First-principles data

Formula  Space group  System  Method  Intragranular κ$_{lat}$ along the a axis (grain size 100 nm) [W m-1 K-1]  κ$_L$ along b in a single 100 nm grain [W m-1 K-1]  Lattice thermal conductivity along the c axis within a single 100 nm grain [W m-1 K-1]
BaMn(SO4)2  R-3  at 300 K  r2SCAN+U  1.9  1.9  1.4
tetragonal Hf$_2$ZrPt$_4$Sb$_4$  I$\bar{4}$2m  calculated at 600 K  r2SCAN meta-GGA  2.6  2.6  2.2
rhombohedral Eu$_3$As$_2$S$_8$  R$\bar{3}$c  calculated at 300 K  r2SCAN+rVV10  0.30  0.30  0.55
rhombohedral zinc hexafluorotitanate  R$\bar{3}$  calculated at 300 K  r2SCAN meta-GGA  2.8  2.8  3.6
monoclinic Sr$_2$CaIrO$_6$  P2$_1$/c  calculated at 600 K  r2SCAN meta-GGA  1.4  1.3  1.5
BeCdGe2As4  I-4  at 300 K  r2SCAN meta-GGA  6.0  6.0  4.1
tetragonal GaCrSnO$_6$  P4$_2$nm  calculated at 300 K  r2SCAN+U  4.8  4.8  4.5
orthorhombic SrCa$_2$Te$_3$  Immm  calculated at 600 K  r2SCAN+rVV10  2.2  2.6  2.0
orthorhombic YCuZrS$_4$  Imma  calculated at 300 K  r2SCAN meta-GGA  2.0  1.7  1.6
rhombohedral yttrium scandate  R$\bar{3}$  calculated at 600 K  r2SCAN meta-GGA  3.5  3.5  3.2
Li3CeBi2  P-3m1  at 600 K  r2SCAN meta-GGA  1.6  1.6  1.1
rhombohedral CaSnSe$_3$  R$\bar{3}$  calculated at 600 K  r2SCAN+rVV10  1.1  1.1  0.99
tetragonal CsYSe$_4$  P4/nbm  calculated at 300 K  r2SCAN+rVV10  1.5  1.5  0.65
TaCl4  C2/m  at 600 K  r2SCAN+rVV10  0.34  3.2  0.38
trigonal Ca$_2$Ga$_2$O$_2$Se$_3$  P$\bar{3}$m1  calculated at 300 K  r2SCAN+rVV10  6.8  6.8  0.53
rhombohedral germanium phosphide  R$\bar{3}$m  calculated at 300 K  r2SCAN+rVV10  24  24  1.4
Cu2ZnSiSe2S2  C2  at 600 K  r2SCAN meta-GGA  1.4  1.5  1.5
orthorhombic CoSc$_2$IrO$_8$  Cmmm  calculated at 600 K  r2SCAN+U  3.9  3.4  3.9
double perovskite Sr$_2$DyNbO$_6$  -  calculated at 300 K  r2SCAN meta-GGA  2.2  2.2  2.1
hexagonal PrCd$_3$P$_3$  P6$_3$/mmc  calculated at 300 K  r2SCAN meta-GGA  2.5  2.5  0.76
X1-erbium monosilicate  -  calculated at 300 K  r2SCAN meta-GGA  1.8  2.4  2.5
MgNiSnO4  Imma  at 600 K  r2SCAN+U  5.6  7.8  5.7
orthorhombic ordered Ba$_{0.25}$Sr$_{0.75}$O  Cmmm  calculated at 300 K  r2SCAN meta-GGA  2.7  2.5  3.1
orthorhombic distrontium silicide  Pnma  calculated at 300 K  r2SCAN meta-GGA  1.1  1.3  1.2